First-principles data

non-crystalline Si$_3$N$_4$ with 4.3 F and 4.3 NH terminations per nm², surface N atom (bonded to H and 2 Si, and to Al of the adsorbate; 0.8 Å below the adsorbate-free surface's top heavy atom) beside intact adsorbed AlMe2Cl, coverage 0.86 per nm² by PBEsol ΔSCF on r2SCAN+rVV10 geometries (remark: its lab check passed, but had no case like this; one small patch, and a learned potential made the glass; the surface is metastable, as it has a lower form) -> N 1s binding energy (referenced to the vacuum level of the adsorbate-free surface, calibrated to one measured line) 403.73 eV, N 1s binding energy shift relative to the substrate peak 0.80 eV
aminated monoclinic HfO$_2$(001) slab with 3.8 NH$_2$ and 3.8 OH per nm², both in bridge sites, surface N atom (bonded to 2 H, and to W of the adsorbate; 3.4 Å above the adsorbate-free surface's top heavy atom) beside reacted WF6 (split into F5H2NW (with NH2 from the slab, on Hf and O) and F (on Hf)), coverage 0.95 per nm² by HSE06 ΔSCF on r2SCAN+rVV10 geometries (remark: its lab check passed, but had no case like this; the surface is metastable, as it has a lower form; other products may be lower; less sure, as electrons probably drifted into a level that the hole pulls down) -> N 1s binding energy (referenced to the vacuum level of the adsorbate-free surface, calibrated to one measured line) 403.18 eV